DFT results

rev-vdW-DF2 run on SiCl4* → SiCl3* + Cl* on the Si-terminated TaSi2(10-12) surface (remark: this method missed its lab check) finished: forward barrier Ea,fwd, referenced to the adsorbed reactant = 0.49 eV, transition-state energy relative to the gas-phase reactant = 0.08 eV
DFT-HSE06 run on CuAu-I ordered In0.5Ga0.5As in P-4m2, #115, vacancy-H pair (V_Ga–H_i), ordered alloy, ground-state structure in each charge state (remark: not checked against measurements) finished: (0/-1) charge transition level above the VBM = 0.06 eV, linear pressure coefficient of ε(0/-1) − E_VBM = -16 meV/GPa, rate of change with pressure of EC − ET for the (0/-1) level = 120 meV/GPa
r2SCAN ΔSCF run on sapphire (Al2O3), Ru interstitial defect (Ru_i), charge +2, atom: Al with 6 O at 1.81 to 2.07 Å and 1 Ru at 2.27 Å, 2.3 Å from the defect (remark: such values missed their lab check, which had only other elements) finished: Al 2p core-electron binding energy shift (ΔCEBE) relative to the pristine lattice = 0.85 eV, initial-state term of ΔEB(Al 2p) (defective minus perfect crystal) = 1.13 eV, final-state contribution to the Al 2p core-level shift relative to the perfect crystal = -0.28 eV
rev-vdW-DF2 run on a 5-atom Cu cluster on α-cristobalite SiO2(101) with 4.9 Cl per nm², unreacted with the surface (remark: the same calculation in r2SCAN+rVV10 missed its lab check; the program warned about an electronic state; the flat form isn't level) finished: energy of the heaped or upright form less the flat-lying form = -0.13 eV
scalar-relativistic Hartree-Fock run on F + Br system (two neutral atoms in free space), lowest state found, E(AB) − E(A) − E(B) (remark: not checked against measurements) finished: interatomic potential at 0.15 Å = 10468.0 eV, interatomic potential at 0.2 Å = 6064.3 eV, interatomic potential at 0.25 Å = 3896.0 eV, interatomic potential at 0.3 Å = 2568.1 eV, interatomic potential at 0.35 Å = 1745.4 eV, interatomic potential at 0.4 Å = 1223.0 eV
ωB97M-V/C-PCM//B3LYP-D4 run on aqueous cleavage of the Ge-O bond of GeH(GeH3)2-OH (a cluster model of germanium) by HF2⁻, 3 added explicit waters, c(etchant) = 1 mol/L, associative path instead of the lowest path located (remark: this method missed its lab check; rough, as a constrained structure stands in for a saddle) finished: activation free energy at 25 °C (largest rise from the reactants or any earlier minimum) = 64.4 kJ/mol
DFT-r2SCAN run on a Si dangling bond (backed by three O) near the interface of SiO2 on Si(001) (model 3), 3.6 Å into the amorphous SiO2 from interface 2, total charge 0, reaction: Si• + H2O → Si-OH + H (remark: one path at one site in one model; the released atom ends up bonded, not free; only H's modes are counted; not checked against measurements) finished: zero-point energy correction to the forward activation energy, with hydrogen = -0.189 eV, ZPE correction to the forward barrier (D) = -0.134 eV, ZPE(transition state) − ZPE(final state) for hydrogen = -0.103 eV, zero-point correction to the reverse barrier with deuterium = -0.073 eV, ZPE correction to the reaction energy (H) = -0.086 eV, ZPE correction to the reaction energy (D) = -0.061 eV
RPBE//rev-vdW-DF2 run on O_ad on Ir(111) (remark: the same calculation in rev-vdW-DF2 missed its lab check) finished: energy of formation from H2O(g) and H2(g) = 0.85 eV
B2GP-PLYP-D3(BJ)//ωB97X-D3(BJ) run on gas-phase ion-pair formation e⁻ + SnMe(OH)2 → SnMe(OH)⁺ + OH⁻ + e⁻ (remark: not checked against measurements) finished: 0 K thermochemical threshold energy = 8.84 eV
DFT (LDA) run on P21/c ZrO2 co-doped with 6.25% Y and 6.25% Gd on the cation sublattice, charge-compensated by vacancies on 3.12% of O sites, zero pressure, one Zr28Y2Gd2O62 SQS (remark: not checked against measurements; a more distorted form of the stress-free polar phase is lower) finished: energy above the polar orthorhombic phase (Pca2_1) = -29.5 meV per formula unit
r2SCAN+rVV10 run on one Ga atom on free-standing monolayer h-BN with a single B vacancy whose 3 rim atoms are replaced by O, where it lands finished: net atomic charge of Ga from Bader analysis = 0.08 e, Hirshfeld spin population of Ga, N↑ − N↓ = 0.74 μ_B, total magnetization = 1 μ_B, shortest Ga–O distance d_min = 2.63 angstrom
r2SCAN on HSE06 geometries run on beta-Ga2O3 in C2/m, Cu on Ga's site, charge 0, spin 1, on the Ga site with 6 O at a mean 2.00 Å, about Cs symmetry, nucleus: O with 2 Ga at 1.84 to 1.94 Å and 1 Cu at 1.97 Å, 1.97 Å from the atom with the most spin, mean of 2 alike finished: ¹⁷O quadrupolar coupling constant CQ = 5.99 MHz, Voronoi spin population of the atom = 0.176 electrons
DFT-HSE06 run on In4PbBi3 in I4/mcm, #140, r2SCAN-relaxed structure (remark: without dispersion, so weakly bound layers or chains may lie too far apart) finished: ρ₀λ product along a (constant mean free path approximation) = 18.3 ×10⁻¹⁶ Ω m², product of bulk resistivity and electron mean free path for current along c, with constant mean free path = 56.0 ×10⁻¹⁶ Ω m², ρλ (constant λ, from direction-averaged σ) = 23.6 ×10⁻¹⁶ Ω m²
rev-vdW-DF2 run on the reaction CH3NH2* → CH3NH* + H* on Si-terminated NbSi2(10-12) (remark: not checked against measurements; the surface itself rearranges) finished: ΔEr (each adsorbed species calculated separately) = -0.87 eV
PBEsol + Boltzmann transport with a constant mean free path run on HfBeSi in P63/mmc, #194, r2SCAN-relaxed structure (remark: not checked against measurements) finished: transverse orbital magnetoresistance Δρ/ρ at Bλ = 100 T nm (averaged over three axes) = 8.4 %, transverse orbital magnetoresistance Δρ/ρ at Bλ = 1000 T nm (averaged over three axes) = 170 %, three-axis-averaged longitudinal orbital magnetoresistance at Bλ = 100 T·nm = 5.6 %, three-axis-averaged longitudinal orbital magnetoresistance at Bλ = 1000 T·nm = 63 %
RPBE on rescaled r2SCAN geometries run on Ru in P63/mmc, #194, freestanding 1.17 nm (10-10) film, 10-layer slab, Ru-terminated on both sides with an as-cut outer interlayer spacing of 0.78 Å, ordered N adlayer on the top surface at 8.7 atoms/nm² (remark: functionals differ widely on its moments) finished: largest atomic moment, m_max = 0.27 μ_B, lowest signed atom-resolved magnetic moment (positive along the largest moment) = 0.00 μ_B, net magnetic moment per 11-atom cell (sum of atomic moments) = 0.37 μ_B